Simulation summary

[DFT-r2SCAN] LaHfO (P4/nmm, No. 129): ρ_calc = 8.29 g/cm^3, energy relative to the most stable decomposition products = 251 meV/atom, cohesion energy = 6.17 eV atom⁻¹, total DOS at the Fermi energy = 0.41 per eV per atom
[r2SCAN+rVV10] Tl₂Cd₃Te₄ (P3̄m1, No. 164): bulk elastic modulus = 29 GPa
[r2SCAN+rVV10] YCu5S4 (P2/c): formation energy = -0.76 eV atom⁻¹
[DFT-PBEsol] Mn₂GaN (P6₃/mmc, No. 194): V/N = 10.6 Å^3/atom
[a learned potential, on a structure that the potential relaxed and DFT didn't] Tl₂SnS₁₂ (P321, No. 150): MLIP-relaxed volume (no DFT relaxation) = 26.84 Å^3/atom, energy of formation ΔEf from a machine-learned interatomic potential at the geometry optimized with that potential rather than DFT = -0.069 eV atom⁻¹, ML-potential decomposition energy (negative if stable, structure relaxed by the potential and not by DFT) = 117 meV/atom
[DFT-HSE06] dilithium selenide (I4/mmm, No. 139): calculated minimum direct energy gap = 3.69 eV, calculated band-gap energy (incl. SOC) = 3.38 eV
[DFT-HSE06] CuPt-ordered Ga2SbAs (R3m) (remark: without spin-orbit coupling): calculated energy gap = 0.10 eV; vs expt.: GaAs0.5Sb0.5 (alloy, F-43m): band gap 0.81 eV
[DFT-r2SCAN] Ba₂LaBiNi₂Ru₂O₁₂ (R3̄, No. 148): bulk elastic modulus = 144 GPa
[r2SCAN+rVV10] Na₂TeI₆ (P312, No. 149): modulus of elasticity in shear = 4 GPa, E = 11 GPa
[DFT-r2SCAN] CoVWN4 (P3m1) (remark: the magnetic order is undecided): maximum atomic magnetic moment μ_max = 2.39 Bohr magnetons, μ0M = 0.03 T, abs((N_↑ − N_↓)/(N_↑ + N_↓)) at EF = 6 %
[DFT-r2SCAN] Lu2Fe4GeSiC2 (Amm2): magnetic moment = 0.00 Bohr magnetons per atom
[r2SCAN+rVV10] LaMn₂SnBi₅ (R3m, No. 160) (remark: the magnetic order is undecided): magnetic moment = 0.39 Bohr magnetons per atom
[DFT-r2SCAN] Ba2Mn2O5 (C2), (021) surface (remark: may be polar): surface energy = 1.00 J m-2
[DFT-HSE06] MgNi₃CoMnO₇ (C2/m, No. 12): calculated energy gap = 2.38 eV
[PBEsol+DMFT at 600 K] Ca₂Ni₂O₅ (Pbam, No. 55): DMFT magnetic-ion character of the band-edge states (lesser of the two edge values, 0 if there is no gap or a broad band defines it) = 0.00 %
[r2SCAN+rVV10] Ta₃SiBi₂ (P1, No. 1), no spin: V/N = 23.1 Å^3/atom